Calculated properties

formula & symmetry & system & functional & remark & result \\
\hline
an extra Co atom in organosilicate glass (SiCOH) with one methyl group to each Si & - & Fermi level at mid-gap & DFT (r2SCAN) & not checked against measurements; the glass is a bond-switching model; a higher charge may be more stable & ground-state charge state 1 e \\
amorphous InGaZnO4 & - & Zn atom (bonded to 5 O; 2.60 Å from the defect) at interstitial H (charge +1; as a hydroxyl; nearest metals In at 2.4 Å, Zn at 2.5 Å, Zn at 2.6 Å, In at 2.6 Å and Ga at 2.7 Å) & DFT (r2SCAN) & such values missed their lab check; a learned potential made the glass & QCC C_Q for Zn-67 27.1 MHz; electric field gradient asymmetry parameter 0.30 \\
an O vacancy holding one H in amorphous Ga-Zn oxide (Ga:Zn = 2:1) & - & mean over sites & hybrid DFT (HSE06) & a learned potential made the glass; not checked against measurements & ΔE‡ of the lowest-barrier hop from H on metal to hydroxyl, defect charge +1 1.37 eV; lowest single-jump barrier, M–H → M′–H, charge +1 1.86 eV \\
the reaction Ru(Cp)* + O* → Ru* + cyclo[CH(O)CHCHCHCH]* on Ru(10-15) & - & - & rev-vdW-DF2 & this method puts whole depositions too far uphill & energy change of the surface reaction, each species adsorbed on its own 1.76 eV \\
amorphous In-Ga-Zn oxide (In:Ga:Zn = 10:1:1) & - & O atom (of a hydroxyl; neighbours In at 2.24 Å (which has 5 O), In at 2.29 Å (6 O), In at 2.34 Å (6 O); H at 0.974 Å; 0.97 Å from the defect) at interstitial H (charge +1; as a hydroxyl; nearest metals In at 2.6 Å, In at 2.7 Å, In at 2.8 Å, Ga at 3.0 Å and In at 3.2 Å), 1 eV broadening, energy scale calibrated to ZnO's measured peak & r2SCAN with half a core hole & such values missed their lab check; a learned potential made the glass & O K-edge absorption threshold (taken at a cross-section of 0.25 Mb) 533.74 eV; centre of gravity of the oxygen K-edge X-ray absorption spectrum over 528–548 eV 539.47 eV; energy of the 1st of 2 peaks in the oxygen K-edge X-ray absorption spectrum 536.5 eV; O K-edge XAS peak position (peak 2 of 2) 541.4 eV \\
O2 adsorbed on Rh(111) precovered with 11.9 O per nm² & - & 1.01 nm² cell & RPBE//rev-vdW-DF2 & the same calculation in rev-vdW-DF2 missed its lab check on clean surfaces & energy of adsorption (negative = exothermic) 0.55 eV \\
V_O defect in the interface region of a-Al$_2$O$_3$ on a-SiO$_2$ & - & 1.2 Å into the amorphous Al2O3 from interface 1, total charge 0, reaction: the O vacancy + H2 → 2 H on its cations & HISS & one path at one site in one model; not checked against measurements & initial-state energy relative to the isolated neutral site and gas-phase H$_2$ 1.32 eV; transition-state energy relative to the isolated neutral site and gas-phase H$_2$ 1.63 eV; final-state energy, E$_{FS}$, with the bare neutral site and H$_2$ in the gas phase as the energy zero -1.25 eV \\
clean Si(001)-2×1 & - & band of the bend of SiH bonded to three Si (2 modes per cell) at the reacting site after the step SiH3CH3(g) → SiH2CH3* + H* (at neighbouring atoms of two dimers in one row (bare Si and bare Ge)), 2.4 nm² cell & DFT-PBEsol & not checked against measurements; the product may have lower forms & I$_{IR}$ per cell (E ⊥ surface) 0.1 km/mol \\
reaction Cu(iPr-amd)* + O* → Cu(CH3CH(CH3)NC(CH3)NC(CH3)CH3)* + OH* on Cu(111) & - & iPr-amd: N,N'-diisopropylacetamidinate & optB88-vdW//rev-vdW-DF2 & the same calculation in rev-vdW-DF2 missed its lab check & activation barrier from reactants adsorbed at infinite separation 0.74 eV \\
TS2 structure on the Si–O cleavage pathway of Si(OH)F$_2$-OSiH$_3$ (a molecular model of SiO$_2$) reacting with HCl in water & - & 3 further explicit waters, etchant at 1 mol/L, its parts already together, associative path; at this point: Si-O breaks and H transfer & B3LYP-D4/C-PCM & - & d(Si–O) for the bond to the leaving group 2.298 Å; magnitude of the imaginary frequency ν‡ 120 cm^-1 \\
step in which adsorbed MoO$_2$Cl$_2$ and adsorbed SiH$_3$ react to give adsorbed MoO$_2$Cl and adsorbed SiH$_3$Cl on Si-terminated Mo$_5$Si$_3$(110) & - & - & rev-vdW-DF2 & this method missed its lab check & activation barrier from reactants adsorbed at infinite separation 1.28 eV \\
gas-phase reaction ScCl3(OH2) → ScCl3 + H2O & - & - & a collision-limit estimate on ωB97M-V//PBE0-D3(BJ) & not checked against measurements & log10(k∞,max/s⁻¹) at 200 °C 3.1; log10(k∞,max/s⁻¹) at 300 °C 5.4; log10(k∞,max/s⁻¹) at 400 °C 7.0 \\
RhAl (rhodium aluminide) & No. 221 & cleavage fracture on (110) planes, cleaved between atomic layers 2.10 Å apart, each surface terminated by both Rh and Al & DFT (r2SCAN) & - & traction at a rigid opening displacement of 1.05 Å 20.8 GPa; traction at a rigid opening displacement of 1.4 Å 14.0 GPa; traction at a rigid opening displacement of 1.9 Å 7.92 GPa; traction at a rigid opening displacement of 2.6 Å 2.71 GPa; traction at a rigid opening displacement of 3.6 Å 0.63 GPa \\
gaseous RuO(NH2NH)F3 & - & - & r2SCAN-D4//ωB97X-D3(BJ) & - & relative energy of the triplet state (singlet taken as zero) 61.8 kJ mol⁻¹ \\
gas-phase reaction MoF6 → MoF5 + F & - & - & rev-vdW-DF2//PBE0-D3(BJ) & - & ΔH$_r$(T = 298 K) 444.2 kJ mol⁻¹ \\
bare monoclinic HfO$_2$(001) substrate & - & ordered monolayer of the thiol C11H24S (R-SH → RS* + H*, R = undecyl, H* on a surface anion), coverage 2.53 molecules nm⁻², 2 per surface cell & r2SCAN+rVV10 on rev-vdW-DF2 geometries & not checked against measurements; includes a rearrangement of the surface & ΔE$_{rxn}$ per molecule (vs uncoated surface + gas, negative if favourable) -2.66 eV \\
aqueous cleavage of the Si-N bond of Si(OH)2-NH in the ring Si(OH)2NH(SiH2NH)2 (a cluster model of silicon nitride) by HF with H3O⁺ & - & 3 extra explicit H2O, [preassociated etchant] = 1 M, associative mechanism & PBE0-D3(BJ)/SMD//B3LYP-D4 & this method missed its lab check; no saddle was found, so a constrained structure stands in for it & Gibbs free energy change from the isolated reactants to transition state 3 (silicon–nitrogen bond scission) at 25 °C -14.4 kJ mol⁻¹ \\
a-Al$_2$O$_3$ (7.2 OH/nm²) & - & reaction C2H3O2* + H2O → AcOH + OH* at a full inhibitor layer of acetic acid (bound by AcOH + OH* → C2H3O2* + H2O; 5.4 per nm²), at a gas pressure of 10 Pa, in a 1.11 nm² simulation cell & transition-state theory on r2SCAN+rVV10 & this method missed its lab check on layers' densities and losses; one patch of a glass that a learned potential made; the slab has a lower form; with estimated vibrations & Arrhenius desorption energy E$_{des}$ of the gaseous product, T = 250 °C 0.76 eV; log10 of the pre-exponential of the product desorption step in s⁻¹ at 250 °C 19.1; log10 of the first-order rate constant for desorption of the gaseous product in s⁻¹ at 250 °C 11.7 \\
free pair of neutral nitrogen and chlorine atoms & - & lowest-lying electronic state obtained & scalar-relativistic r2SCAN & - & HOMO energy at 0.1 Å -2.96 eV; HOMO energy at 0.125 Å -3.02 eV; HOMO energy at 0.15 Å -1.60 eV; HOMO energy at 0.2 Å -3.38 eV; HOMO energy at 0.25 Å -4.64 eV; HOMO energy at 0.3 Å -5.05 eV \\
amorphous In-Ga-Zn oxide (In:Ga:Zn = 4:2:3) & - & O atom (bonded to 4 In; 3.58 Å from the defect) at an O vacancy (charge 0; the missing O was bonded to 1 In, 1 Ga and 1 Zn; nearest metals Ga at 1.5 Å, Zn at 1.6 Å, In at 2.1 Å, In at 3.2 Å and In at 3.4 Å) & HSE06 on r2SCAN geometries & such values missed their lab check; a learned potential made the glass & C_Q (e²qQ/h) of ¹⁷O 1.92 MHz \\
hcp Ru(10-10) under a thin melt-quenched Ta layer & - & 92 Å² surface cell, slab cut so its surface layer lies 0.78 Å above the subsurface layer, covered by 26 atoms per nm², mean of 2 samples & DFT (r2SCAN) & a learned potential made the layer; the samples are probably one ordered structure & mean Ru-Ta bond length between added atoms and substrate 2.88 Å \\
Σ11 (332)[1-10] symmetric tilt grain boundary in bcc W & - & - & LAK + Landauer transport & the same calculation in r2SCAN missed its lab check & AR 2.24 fΩ m²; mean electron reflectance 62.1 %; Landauer conductance per unit cross-sectional area 0.2772 ×10¹⁵ S/m² \\
gallium-doped wurtzite Al$_{0.67}$Sc$_{0.33}$N (8.33% of cation sites) & - & film orientation (0001), +3% biaxial strain, Al$_{28}$Sc$_{16}$Ga$_4$N$_{48}$ simulation cell, one quasi-random structure & r2SCAN+rVV10 & - & mean net Bader charge of Al 2.49 e; mean net Bader charge of Sc 1.90 e; mean net Bader charge of Ga 1.63 e; mean net Bader charge of N -2.22 e \\
near-surface diffusion of B away from the bulk in Ni/Si-terminated NiSi(111) & - & axes b < a < c, 1.3 B atoms/nm², from its most stable site 2.15 to 4.3 Å deep to that up to 2.15 Å deep & BEEF-vdW on rescaled rev-vdW-DF2 geometries & not checked against measurements; the saddle leads to a state with a displaced host atom & overall energy barrier without zero-point correction 0.45 eV \\
reaction of adsorbed MoO$_2$I$_2$ with adsorbed AlH$_2$ to form adsorbed AlH$_2$I and MoO$_2$I on Mo(110) & - & - & RPBE//rev-vdW-DF2 & this method puts whole depositions too far uphill; a bond is so stretched that an adsorbate may be little more than its pieces & energy change of the surface reaction, each species adsorbed on its own -0.15 eV \\
gaseous WOBr4⁺ & - & doublet, rearranged, cation of: tetrabromooxotungsten & ωB97X-D3(BJ) & - & Hirshfeld charge on W 0.62 e; Hirshfeld charge on O -0.17 e; algebraically smallest Hirshfeld charge of an individual bromine atom 0.11 e; most positive stockholder (Hirshfeld) charge of any Br atom 0.17 e; Hirshfeld atomic spin population of tungsten 0.01; Hirshfeld atomic spin population of oxygen 0.00 \\
L12 MgAg$_3$ & No. 221 & - & RPBE & not checked against measurements & G/A (ballistic) across (001) 0.808 ×10¹⁵ S/m²; G/A (ballistic) across (110) 0.866 ×10¹⁵ S/m²; G/A (ballistic) across (111) 0.846 ×10¹⁵ S/m²; ⟨G/A⟩ in the ballistic limit, averaged over all plane normals 0.841 ×10¹⁵ S/m² \\
Ta(CH$_3$)Cl/TaSi$_2$(10$\bar{1}$2) (Si-terminated) & - & - & RPBE//rev-vdW-DF2 & the same calculation in rev-vdW-DF2 missed its lab check & formation energy (reference phases: Ta(s), CH$_4$(g), HCl(g), H$_2$(g)) -0.65 eV \\
amorphous In-Zn mixed oxide with a molar In-to-Zn ratio of 5:1 & - & O atom (bonded to 4 In; 3.46 Å from the defect) at interstitial H (charge -1; as H on metal; nearest metals In at 1.9 Å, In at 1.9 Å, In at 2.1 Å, In at 3.0 Å and In at 3.2 Å) & DFT (r2SCAN) & not checked against measurements; a learned potential made the glass; usually not the lowest form at this charge; without the cell's charged background, about 0.2 eV higher per unit of positive charge; with the core hole its sign may differ & initial-state oxygen 1s core-electron binding energy minus its mean value in the film without defects -0.02 eV; O 1s binding energy shift in the initial-state approximation, relative to the same atom without the defect -0.07 eV \\
2×1-reconstructed Ge(100) with both atoms of each dimer terminated by one H apiece & - & inhibitor layer of (dimethylamino)trimethylsilane (bound by SiMe3(NMe2) + H* → SiC3H9* + C2H7N), slab cell with a surface area of 1.28 nm² & r2SCAN+rVV10 & this method missed its lab check on layers' densities and losses; the full layer is unfavourable at 200 °C and 100 Pa; this layer may not form & differential reaction energy per molecule between coverages of 2.3 and 3.1 nm⁻² 0.36 eV; differential reaction energy per molecule between coverages of 3.1 and 3.9 nm⁻² 2.55 eV \\
dried amorphous SiO$_2$ with 1.4 × 10¹⁴ free OH/cm² and strained, exposed surface Si & - & reaction BCl3 → BCl2* + Cl*, slab cell with a surface area of 1.45 nm² & ωB97M-V//r2SCAN+rVV10 & r2SCAN+rVV10 missed its lab check on barriers; one patch of a glass that a learned potential made; the slab has a lower form & E$_{TS}$ − E$_{IS}$, with the adsorbed state as initial state (IS) 0.36 eV; E$_{TS}$ − E(separated reactants) -0.31 eV \\
m-HfO$_2$ ($\bar{1}$11) slab in vacuum (P21/c, 6 cation layers) & - & bare, doped with 1 Zr for Hf per 44 Å² cell, dopants in the second cation layer & one-shot HSE06 on r2SCAN+rVV10 orbitals and geometries & the same calculation in r2SCAN+rVV10 missed its lab check & segregation energy from the film's middle (negative if favorable) 0.001 eV per Zr \\